N substituting for O, with extra H, close to the interface of amorphous Al₂O₃ with bixbyite-type In₂O₃(001), 7.2 Å past interface 1 into the bixbyite In₂O₃
functional: HISS
remark: one site in one model; a metastable level in HSE06; the passivant doesn't stay bonded at the defect; a nearby site is lower; a lower state of another sort isn't counted; includes a wider rearrangement of the stack; an unsure charge correction; its depth differs with its charge; the same calculation in HSE06 missed its lab check
transition level above valence band of bixbyite In2O3 (+5/+4): 2.40 eV